[DFT (r2SCAN)] Nd3BeAlS7 in P63: bulk modulus B_0 = 60 GPa
[hybrid DFT (HSE06)] Ca3GdCuPd11O16 in Cm: theoretical energy band gap = 0.00 eV
[hybrid DFT (HSE06)] Ca6HfO8 in Fm-3m: magnetic moment per atom = 0.00 μB per atom
[hybrid DFT (HSE06)] ordered Mg0.8Cd0.2S in P63/mmc: theoretical energy band gap = 3.53 eV
[DFT (r2SCAN)] V11S16 in P-1: heat of formation = -1.25 eV/atom
[DFT (r2SCAN)] ordered Hf0.75Zr0.25O2 in I-42m: volumetric mass density = 9.37 g/cm³, decomposition energy ΔE_d (compound minus competing phases) = 43 meV/atom, energy of cohesion = 7.70 eV/atom
[DFT (r2SCAN)] Ta4N5 in I4/m: volumetric mass density = 13.12 g/cm³, decomposition energy ΔE_d (compound minus competing phases) = 52 meV/atom, energy of cohesion = 7.47 eV/atom, DOS(E_F) = 0.16 per eV per atom
[hybrid DFT (HSE06)] magnetoplumbite-type strontium hexagallate: magnetic moment per atom = 0.00 μB per atom